First-principles data

Task: estimate the DFT-r2SCAN result for a neutral vacancy on the Al sublattice (next to 9 Al and 3 Cu) in TaCuAl<sub>10</sub> (P-1) (36-atom supercell).
Answer: electronic density of states near the Fermi level (within about 0.4 eV) 0.369 states/eV per atom

Task: estimate the DFT-PBEsol result for a neutral Ge interstitial in SnSi4C2Ge3 (Cm) (30-atom cell).
Answer: electronic density of states near the Fermi level (within about 0.4 eV) 0.087 states/eV per atom

Task: estimate the DFT-PBE result for a neutral vacancy on the Zr sublattice in Zr<sub>2</sub>AlN MAX phase (32-atom supercell).
Answer: electronic density of states near the Fermi level (within about 0.4 eV) 0.393 states/eV per atom

Q: What does DFT-PBEsol give for a neutral vacancy on the Hf sublattice (next to 1 C and 1 N) in Hf<sub>6</sub>Al<sub>2</sub>CN (C2/m) (30-atom supercell)?
A: The electronic density of states near the Fermi level (within about 0.4 eV) is 0.603 states/eV per atom.